formula; case; method; remark; log10 of the backward rate constant in s⁻¹, including ZPE correction, at 125 °C; log10 of the backward rate constant in s⁻¹, including ZPE correction, at 400 °C
Si dangling bond, Si_3 backbonds, near the SiO2/Si0.75Ge0.25(001) interface with Si0.75Ge0.25 pseudomorphic to Si; 0.8 Å into the Si0.75Ge0.25 from interface 2, total charge 0, reaction: Si• + H2O → Si-OH + H; r2SCAN + transition-state theory with a kT/h prefactor; "one path at one site in one model; the bonds that change differ from those named; the released atom ends up bonded, not free; not checked against measurements"; 1.8; 6.6
threefold-coordinated Si atom bonded to two Si and one O, close to the interface of HfO2/SiO2 on Si(001); 0.6 Å into the Si from interface 1, the upper (001) face of Si against SiO2, total charge 0, reaction: Si-H + HCl → Si-Cl + H2; r2SCAN + transition-state theory with a kT/h prefactor; "one path at one site in one model; the products have a lower arrangement; not checked against measurements"; -12.4; -1.8
near-interface oxygen vacancy in a-HfO2/a-In3GaZn2O8; 1.2 Å into the amorphous HfO2 from interface 2, total charge +2, reaction: H in the O vacancy + H on a nearby anion → the vacancy + H2; HSE06 + transition-state theory with a kT/h prefactor; "one path at one site in one model; an end point may not be fully relaxed; may include a change elsewhere in the stack; not checked against measurements"; 8.8; 10.7
silicon dangling bond with two Si neighbors and one O neighbor, near the interface between Si(001) and HfO2; 0.6 Å into the Si from interface 2, the lower (001) face of Si against HfO2, total charge 0, reaction: Si• + NH3 → Si-NH2 + H; r2SCAN+rVV10 + transition-state theory with a kT/h prefactor; "one path at one site in one model; the bonds that change differ from those named; the released atom ends up bonded, not free; not checked against measurements"; 6.9; 9.6